First-principles data

Within hybrid DFT (HSE06), tetragonal Ta4FeCo [No. 97] is found to have an atomic volume of 15.3 Å^3/atom.